Computed values

Task: estimate the PBEsol result for the Mo solute atom at the (0001) surface of hexagonal elemental ruthenium (Ru) in P63/mmc (Mo as a ledge adatom at the close-packed B ledge (triangular riser), line density 1/(8.1 Å), unreconstructed (01-19) vicinal face, terraces of mean width 10.5 Å bounded alternately by A and B ledges).
Answer: local magnetic moment on Mo 0.0 μB